First-principles data

Compound & Space group & System & Functional & Result \\
\hline
CaPtSb & Pnma, No. 62 & silicon substitutional on antimony, 1 in every 8 substituted & HSEsol & mean density of states in a window of roughly ±0.4 eV centred on EF 0.301 states/eV per atom \\
SrMg2Sn2 & P4/nmm, No. 129 & - & r²SCAN+rVV10 & mean density of states in a window of roughly ±0.2 eV centred on EF 0.156 states/eV per atom \\
potassium calcium bromide & R-3, No. 148 & - & LDA & computed direct band gap 4.332 eV \\
NbSnS2Se2 & P-1, No. 2 & - & r²SCAN+D3(BJ) & computed bandgap energy 0.0 eV \\